DFT results

crystal; symmetry; method; maximum site-projected spin moment [μB]
YBiV2O8; I-4m2; PBE+U; 0.000